formula & system & method & remark & result \\
\hline
reaction [Al(N(CH3)2)3]2(g) + Ti(N(CH3)2)2Cl2(g) → TiAl(s) + Al(N(CH3)2)Cl2(g) + 1/2 HN(CH3)2(g) + 13/2 CH3NCH2(g) + 3 H2(g) & - & ωB97M-V with measured sublimation enthalpies and rev-vdW-DF2's formation energy of the solid & this method missed its lab check & reaction enthalpy ΔH at T = 298 K 10.56 eV \\
a-In–Ga–Zn–O with cation ratio In:Ga:Zn = 1:3:6 & Ga atom (bonded to 4 O; 3.65 Å from the defect) at interstitial H (charge +1; as a hydroxyl; nearest metals Zn at 2.5 Å, Zn at 2.5 Å, In at 2.7 Å, Ga at 2.9 Å and Zn at 3.0 Å) & r2SCAN & not checked against measurements; a learned potential made the glass; the structure isn't a minimum in HSE06; without the cell's charged background, about 0.2 eV higher per unit of positive charge; with the core hole its sign may differ & initial-state ΔBE(Ga 1s) vs. the Ga mean in the defect-free film -0.10 eV; initial-state gallium 1s core-electron binding energy minus that of the same atom without the defect -0.01 eV \\